Computed values

At the r2SCAN+rVV10 level, (cyclopentadienyl)tris(dimethylamido)hafnium adsorbed on a full inhibitor layer of acetic acid (bound by AcOH + OH* → C2H3O2* + H2O; 3.4 per nm²) on amorphous SiO₂ surface with an OH density of 4.1 nm⁻² (surface cell area 1.45 nm²) (remark: one patch of a glass that a learned potential made; the slab has a lower form) shows a d(H_mol···O_inh), shortest of 2.41 angstrom, a height of the precursor's Hf relative to the undisturbed layer's topmost non-H atom of 1.4 angstrom and a net Bader charge of the adsorbed molecule of 0.03 e.

At the r2SCAN+rVV10 level, bis(cyclopentadienyl)ruthenium adsorbed on a full inhibitor layer of acetic acid (bound by AcOH + NH2* → C2H3O2* + NH3; 4.3 per nm²) on a-Si₃N₄ with 4.3 NH₂/nm² and 4.3 NH/nm² (surface cell area 1.16 nm²) (remark: one patch of a glass that a learned potential made; the slab has a lower form) shows a d(H_mol···O_inh), shortest of 2.40 angstrom, a height of the precursor's Ru relative to the undisturbed layer's topmost non-H atom of 1.4 angstrom and a net Bader charge of the adsorbed molecule of 0.01 e.